Simulation summary

crystal  system  theory  remark  result
amorphous Ga-Zn oxide (Ga:Zn = 5:1)  O atom (bonded to 3 Ga at 1.85 to 1.96 Å), defect-free, quenched sample 3  HSE06 on r2SCAN geometries  such values missed their lab check; a learned potential made the glass  ¹⁷O C_Q 6.38 MHz
amorphous In-Zn-O with In:Zn = 5:1  O atom (bonded to 3 In; 2.70 Å from the defect) at interstitial H (charge +1; as a hydroxyl; nearest metals In at 2.6 Å, In at 2.8 Å, In at 2.9 Å, In at 2.9 Å and In at 3.1 Å)  r2SCAN  such values missed their lab check; a learned potential made the glass  ¹⁷O C_Q 3.75 MHz; EFG asymmetry parameter η 0.56
amorphous In-Ga-Zn oxide (In:Ga:Zn = 5:1:6)  O atom (bonded to 1 In and 3 Zn; 3.92 Å from the defect) at an O vacancy holding two H (charge +2; as one H on metal and a hydroxyl; the missing O was bonded to 4 Zn; nearest metals Zn at 1.9 Å, Zn at 1.9 Å, Zn at 2.0 Å, Zn at 2.0 Å and Ga at 3.6 Å)  HSE06 on r2SCAN geometries  such values missed their lab check; a learned potential made the glass  ¹⁷O C_Q -2.33 MHz
amorphous In-Ga-Zn-O (In:Ga:Zn = 2:3:1)  O atom (bonded to 2 In, 1 Ga and 1 Zn; to 1 In, 1 Ga and 1 Zn without the defect; 3.20 Å from the defect) at an O vacancy (charge 0; the missing O was bonded to 1 In, 1 Ga and 2 Zn; nearest metals Ga at 1.3 Å, Zn at 1.8 Å, Zn at 1.9 Å, In at 2.4 Å and In at 3.3 Å)  r2SCAN  such values missed their lab check; a learned potential made the glass  ¹⁷O C_Q 3.54 MHz; EFG asymmetry parameter η 0.83
amorphous In-Ga-O with In:Ga = 1:1  O atom (bonded to 3 In and 1 Ga; 2.87 Å from the defect) at interstitial H (charge -1; as a hydroxyl; nearest metals In at 2.5 Å, In at 2.5 Å, In at 2.6 Å, In at 2.8 Å and Ga at 3.0 Å)  LAK on r2SCAN geometries  such values missed their lab check; a learned potential made the glass; metals trap two of the electrons, and in HSE06 such forms are almost never as stable as charge +1; includes a lasting rearrangement of the glass  ¹⁷O C_Q -2.49 MHz
amorphous Ga-Zn oxide (Ga:Zn = 2:1)  O atom (bonded to 1 Ga and 2 Zn; to 2 Ga and 2 Zn without the defect; 1.62 Å from the defect) at interstitial H (charge +1; as a hydroxyl; nearest metals Ga at 2.3 Å, Ga at 2.4 Å, Ga at 2.6 Å, Zn at 2.6 Å and Zn at 3.0 Å)  HSE06 on r2SCAN geometries  such values missed their lab check; a learned potential made the glass  ¹⁷O C_Q -3.90 MHz
amorphous In-Ga-Zn-O (In:Ga:Zn = 1:3:6)  O atom (bonded to 1 In, 1 Ga and 2 Zn; 3.19 Å from the defect) at interstitial H (charge -1; as H on metal; nearest metals Zn at 1.7 Å, Zn at 1.8 Å, Zn at 1.9 Å, Zn at 2.4 Å and Ga at 3.1 Å)  r2SCAN  such values missed their lab check; a learned potential made the glass; usually not the lowest form at this charge; includes a lasting rearrangement of the glass  ¹⁷O C_Q 2.22 MHz; EFG asymmetry parameter η 0.17
amorphous In-Ga-Zn-O (In:Ga:Zn = 3:2:1)  O atom (bonded to 3 In and 1 Zn; 3.24 Å from the defect) at an O vacancy (charge +2; the missing O was bonded to 2 In, 1 Ga and 1 Zn; nearest metals In at 2.4 Å, In at 2.5 Å, Ga at 2.6 Å, Zn at 2.9 Å and Zn at 3.0 Å)  LAK on r2SCAN geometries  such values missed their lab check; a learned potential made the glass  ¹⁷O C_Q -3.39 MHz
amorphous In-Ga-Zn-O (In:Ga:Zn = 1:1:4)  O atom (bonded to 1 In, 1 Ga and 2 Zn at 1.87 to 2.28 Å), defect-free, quenched sample 6  HSE06 on r2SCAN geometries  such values missed their lab check; a learned potential made the glass  ¹⁷O C_Q 1.53 MHz
amorphous In-Ga-O with In:Ga = 1:2  O atom (of a hydroxyl; neighbours Ga at 1.96 Å (which has 5 O), In at 2.17 Å (4 O); H at 0.978 Å; 0.98 Å from the defect) at interstitial H (charge -1; as a hydroxyl; nearest metals Ga at 2.4 Å, In at 2.8 Å, Ga at 2.9 Å, Ga at 3.1 Å and Ga at 3.4 Å)  LAK on r2SCAN geometries  such values missed their lab check; a learned potential made the glass; metals trap two of the electrons, and in HSE06 such forms are almost never as stable as charge +1; the sign means little, as η is near 1  ¹⁷O C_Q -6.16 MHz; EFG asymmetry parameter η 0.94
amorphous Ga-Zn oxide (Ga:Zn = 1:1)  O atom (bonded to 2 Ga and 2 Zn; 3.98 Å from the defect) at an O vacancy with one H 2.8 Å away (charge -1; as H on metal; the missing O was bonded to 2 Ga and 1 Zn; the metals nearest to the vacant site are Ga at 1.5 Å, Zn at 1.9 Å, Ga at 2.1 Å, Zn at 3.3 Å and Ga at 3.4 Å)  LAK on r2SCAN geometries  such values missed their lab check; a learned potential made the glass; metals trap two of the electrons  ¹⁷O C_Q 2.75 MHz
amorphous In-Ga-O with In:Ga = 2:1  O atom (bonded to 4 In at 2.09 to 2.46 Å), defect-free, quenched sample 6  r2SCAN  such values missed their lab check; a learned potential made the glass  ¹⁷O C_Q -2.81 MHz; EFG asymmetry parameter η 0.81
reduced-density amorphous InGaZnO4 (ρ = 5.24 g cm⁻³)  O atom (bonded to 2 Ga and 1 Zn; 2.97 Å from the defect) at an O vacancy holding one H (charge -1; as H on metal; the missing O was bonded to 2 In and 1 Zn; nearest metals In at 1.5 Å, In at 1.8 Å, Zn at 2.1 Å, Ga at 3.3 Å and Zn at 3.5 Å)  LAK on r2SCAN geometries  such values missed their lab check; a learned potential made the glass; it may ionize in a larger cell; metals trap two of the electrons, and in HSE06 such forms are almost never as stable as charge +1; the sign means little, as η is near 1  ¹⁷O C_Q -3.20 MHz
amorphous In-Zn-O with In:Zn = 1:2  O atom (bonded to 3 In; 3.59 Å from the defect) at an O vacancy (charge 0; the missing O was bonded to 2 In and 2 Zn; nearest metals In at 1.5 Å, Zn at 1.9 Å, Zn at 2.4 Å, In at 2.5 Å and Zn at 2.9 Å)  LAK on r2SCAN geometries  such values missed their lab check; a learned potential made the glass; includes a lasting rearrangement of the glass  ¹⁷O C_Q 4.27 MHz
amorphous In-Ga-Zn-O (In:Ga:Zn = 1:4:1)  O atom (bonded to 3 Ga; 3.43 Å from the defect) at an O vacancy (charge +2; the missing O was bonded to 2 Ga and 2 Zn; nearest metals Ga at 2.0 Å, Zn at 2.4 Å, Ga at 2.8 Å, Zn at 2.9 Å and Zn at 3.3 Å)  r2SCAN  such values missed their lab check; a learned potential made the glass  ¹⁷O C_Q 5.68 MHz; EFG asymmetry parameter η 0.78
amorphous Ga-Zn-O with Ga:Zn = 1:5  O atom (bonded to 1 Ga and 3 Zn at 1.90 to 2.18 Å), defect-free, quenched sample 7  HSE06 on r2SCAN geometries  such values missed their lab check; a learned potential made the glass  ¹⁷O C_Q -4.16 MHz